DFT results

| formula | symmetry | functional | remark | result |
|---|---|---|---|---|
| cubic As4 Si3 (211) surface | #215 | DFT (r2SCAN) | may be polar | γ_surf 0.85 J/m² |
| Ti3Bi | Cmcm | DFT (r2SCAN) | - | maximum atomic magnetic moment μ_max 0.78 μB; μ_0M_s 0.00 T; spin polarization ratio at the Fermi energy (absolute value) 0.00 %; lowest energy among non-FM spin configurations, referenced to FM -31 meV per magnetic atom |
| monoclinic Mg2 O15 V8 | #15 | DFT (r2SCAN) | the magnetic order is undecided | magnetic moment 0.56 μB per atom |
| rhombohedral AlS (aluminum monosulfide) | #160 | a fit to the RPA's screening (on r²SCAN's bands) | - | screening parameter μ 1.21 Å⁻¹ |
| CaCo2H6 | Pmma | the RPA on the volume (on r²SCAN's orbitals) | - | V0 (RPA) 7.75 Å3/atom |
| LuRh | Pm-3m | DFT (r2SCAN) | - | theoretical density 12.39 g/cm^3; E_hull (compound itself excluded from the hull) -158 meV per atom; atomization energy per atom 5.87 eV/atom; N(EF) 0.33 per eV per atom |
| wurtzite zinc oxide | - | AFQMC on cohesion (against r²SCAN+rVV10) | - | cohesive energy correction ΔE_coh from AFQMC -0.13 eV/atom |
| rhombohedral ZnSnF₆ (zinc hexafluorostannate) | #148 | the RPA on formation and cohesion (on r²SCAN's orbitals) | - | RPA atomization energy per atom 3.71 eV/atom |